Computed values

compound & system & method & remark & infrared intensity (per cell, field normal to the surface) [km/mol] \\
\hline
Si(110) surface with all other sites capped by H & band of the umbrella of SiH3 bonded to Si (one mode per cell) at the reacting site after the step Si2H6(g) → Si2H5* + H* (at two bonded surface atoms (bare Ge and bare Ge)), 1.3 nm² cell & rev-vdW-DF2 & not checked against measurements; the product may have lower forms & 27 \\
(101) surface of α-cristobalite SiO$_2$ with 4.9 Q³ silanols/nm² & band of the O-H stretch of hydrogen-bonded OH bonded to Si (the lower in wavenumber of 2 such; one mode per cell) at the reacting site before the step O-Hf(C5H5)(NMe2)2* → O-HfH(C5H5)(NMe2)* + MeN=CH2 (earlier: HfCp(NMe2)3 binds at O-H and loses NMe2 as HNMe2), 1.6 nm² cell & r2SCAN+rVV10 & not checked against measurements & 860 \\
β-Si$_3$N$_4$(0001) functionalized with NH$_2$ at 6.0/nm² and NH at 6.0/nm² & band of the C-C stretch of CH bonded to two C and Hf (mixed with the bend of CH bonded to two C and Hf; the highest in wavenumber of 3 such; one mode per cell) at the reacting site after the step N-H* + Hf(MeCp)2Me(OMe) → N-Hf(MeCp)2(OMe)* + CH4, 1.5 nm² cell & PBEsol & not checked against measurements; the product may have lower forms & 3.5 \\
NH$_2$/H-terminated AlN(10$\bar{1}$0) (one NH$_2$ on each surface Al, one H on each surface N) & band of the Al-N stretch of NH2 bonded to Al and Hf (one mode per cell) at the reacting site after the step N-H* + HfCl4 → N-HfCl3* + HCl, 0.9 nm² cell & r2SCAN+rVV10 & not checked against measurements; noisy force constants; the product may have lower forms; less sure, as it couples to atoms that were held & 22 \\